Computed values

Formula; Symmetry; System; Functional; Remark; Enthalpy of formation [eV per atom]; lab value
thallium manganese oxide Tl14Mn2O9; No. 143; -; PBE+U; -; -0.92; -
MgTi2C; R-3m; -; MS0; doubtful: it includes the strain energy of another functional's geometry; -0.49; -
Cd6STe5; No. 12; -; r2SCAN; doubtful: it includes the strain energy of another functional's geometry; -0.41; -
barium magnesium phosphide Ba2MgP2; No. 36; -; PET-MAD-S 1.6 (machine-learned potential); -; -1.22; -
titanium zinc germanide Ti5ZnGe2; No. 139; -; LDA; doubtful: it includes the strain energy of another functional's geometry; -0.33; -
Ru-Al compound RuAl2; No. 62; -; r2SCAN; -; -0.68; -
GeHgS2; No. 156; -; SCAN; -; -0.18; -
tin lead silicide Sn3Pb2Si3; No. 156; -; PBEsol+D3; -; 0.29; -
Ti3HfSi2C6; No. 156; -; PBEsol; -; -0.10; -
Sc4SiGeTe2; No. 10; -; SCAN; doubtful: it includes the strain energy of another functional's geometry; -1.09; -
Th3P4-type La3S4; -; -; r2SCAN; doubtful: it includes the strain energy of another functional's geometry; -2.47; formation enthalpy -401 kcal/mol (298 K)
tantalum(IV) oxide; No. 166; -; BEEF-vdW; doubtful: it relaxed to a cell whose proportions differ from the given one's by over 8%; -2.29; -
ScCuF6; R-3m; -; r2SCAN; -; -2.58; -
lithium mercury thallium telluride LiHg2TlTe4; No. 121; -; HSE06; -; -0.42; -
Sr2RuZnO6; I4/m; -; PBEsol; -; -1.93; -
Ir2CoNiAl4; P4/mmm; -; r2SCAN; -; -0.83; -
thallium yttrium bismuth sulfide Tl2YBiS4; No. 10; -; PBEsol; -; -0.97; -
copper magnesium oxide CuMg3O4; No. 166; -; MS-PBEl; doubtful: it includes the strain energy of another functional's geometry; -2.06; -
Mn-Pb compound Mn3Pb; No. 221; -; LDA; "not the ground state; doubtful"; 0.62; -
Ba4Pd4Li3CdZn4; R3m; -; HSE06; -; -0.46; -
CrSO4; No. 15; -; WC; doubtful: it includes the strain energy of another functional's geometry; -1.40; -
Al3In2BN6; No. 146; -; SCAN+rVV10; doubtful: it includes the strain energy of another functional's geometry; -1.01; -
AlPtW2Mo3Ti; No. 6; -; r2SCAN+SOC; doubtful: it includes the strain energy of another functional's geometry; -0.20; -
Fe-Zn compound Fe3Zn; No. 166; spins ferromagnetic; MS-PBEl; doubtful: it includes the strain energy of another functional's geometry; 0.09; -
Sc4PTeSeS; P2/m; -; HSE06; doubtful: it includes the strain energy of another functional's geometry; -1.74; -
BiSbSe2Te; No. 166; -; r2SCAN+rVV10; doubtful: it includes the strain energy of another functional's geometry; -0.26; -
Bi2RuTiO6; C2/m; -; r2SCAN; -; -1.58; -
Cd3Pb2Se5; Imm2; -; PBEsol; -; -0.42; -
Al3GaP2Sb2; No. 38; -; PET-MAD-S 1.6 (machine-learned potential); -; -0.39; -
Pb2RuBiO6; Fm-3m; -; PBEsol; -; -1.01; -
nickel lead germanide Ni5PbGe; No. 123; -; LDA; -; -0.06; -
CoUPbBaO6; No. 129; -; TM; doubtful: it includes the strain energy of another functional's geometry; -2.30; -